Calculated properties

At the HSE level, N at O's lattice site in an m-ZrO$_2$(010) stack between TiN(001) electrodes (3.4 Å from the electrode's outer plane at interface 1, in the monoclinic ZrO2, at a site bonded to 1 Ti + 2 Zr, 9.2×10¹³ per cm²) (remark: one site in one model; the defect moves or rebonds away from this site) shows a number of electrons transferred from the defect to the electrode (Bader) of -0.34 and a q$_B$(N), the net Bader charge of -1.71 e.
According to r²SCAN, interstitial O in a stack of monoclinic HfO$_2$(001) sandwiched between Ti$_3$AlC(001) electrodes (d = 1.9 Å from the electrode's outermost plane, interface 1, 7.5×10¹³ cm^-2) (remark: one site in one model) has a number of electrons transferred from the defect to the electrode (Bader) of -0.84, a length of the shortest bond formed by the O atom, with Al of 1.86 Å and a q$_B$(O), the net Bader charge of -1.53 e.
According to r²SCAN, N on O's site in a stack of orthorhombic Hf0.5Zr0.5O2 between TiN(111) electrodes with 5.6 more O per nm² (4.0 Å from the electrode's outer plane at interface 1, in the orthorhombic Hf0.5Zr0.5O2, at a site bonded to 2 Hf + 1 Zr, 6.3×10¹³ per cm²) (remark: one site in one model) has a number of electrons transferred from the defect to the electrode (Bader) of -0.37, a q$_B$(N), the net Bader charge of -1.69 e and a length of the shortest bond formed by the N atom, with Hf of 2.01 Å.
According to r²SCAN, N on O's site in a stack of amorphous HfO2 between TiN(001) electrodes (2.4 Å from the electrode's outer plane at interface 1, at a site bonded to 2 Hf + 1 Ti, 8.6×10¹³ per cm²) (remark: one site in one model; includes another atom's leaving its site) has a number of electrons transferred from the defect to the electrode (Bader) of -0.40, a length of the shortest bond formed by the N atom, with Hf of 2.01 Å and a q$_B$(N), the net Bader charge of -1.73 e.
According to HSE, interstitial H in a heterostructure of amorphous Ta$_2$O$_5$ between TiN(001) electrodes carrying 5.2 extra O per square nanometre (d = 2.4 Å from the electrode's outermost plane, interface 1, 8.6×10¹³ cm^-2) (remark: one site in one model) has a number of electrons transferred from the defect to the electrode (Bader) of 0.33 and a q$_B$(H), the net Bader charge of 0.61 e.
According to LAK, the N_O substitution in the TiN(001)/amorphous SiO$_2$/TiN(001) sandwich containing 1.7 extra O per nm² (amorphous SiO$_2$ region, 9.7 Å away from the last atomic plane of the electrode at interface 1, bonded to 2×Si, 8.6×10¹³ cm⁻²) (remark: one site in one model; a level is partly filled, so the charge isn't a whole one) has a number of electrons transferred from the defect to the electrode (Bader) of -0.38 and a q$_B$(N), the net Bader charge of -2.21 e.
According to r²SCAN, Al at Hf's lattice site in an m-HfO$_2$(010) stack between Pt(111) electrodes (7-fold O-coordinated site in m-HfO$_2$, 3.1 Å from the electrode's outermost plane at interface 1, 9.4×10¹³ cm⁻²) (remark: one site in one model; the defect moves or rebonds away from this site) has a number of electrons transferred from the defect to the electrode (Bader) of -0.47, a length of the shortest bond formed by the Al atom, with O of 1.8 Å and a q$_B$(Al), the net Bader charge of 2.59 e.
At the LAK level, an O vacancy in a stack of orthorhombic Hf0.5Zr0.5O2 between W(001) electrodes with 6.0 more O per nm² (3.9 Å from the electrode's outer plane at interface 2, in the orthorhombic Hf0.5Zr0.5O2, at a site bonded to 2 Hf + 1 Zr, 7.5×10¹³ per cm²) (remark: one site in one model) shows a number of electrons transferred from the defect to the electrode (Bader) of 0.88.